Calculated properties

nickel at the coincidence-lattice interface of copper (111) with the oxygen-terminated (0001) face of α-quartz SiO2, most energetically favourable site, 1 impurity atom per 0.66 nm², cell matching 4:1, misorientation 0°, strain on SiO2 2.8%/2.8% | DFT (r2SCAN) (remark: an idealized interface, with no sites tried inside the SiO2) | closest Ni-Cu separation at the solute atom: 2.41 Å | atoms-in-molecules (AIM) charge of the Ni solute atom: -0.06 e | μ_Hirshfeld(Ni solute): 0.00 μ_B | Voronoi polyhedral volume of the Ni solute atom: 11.1 Å3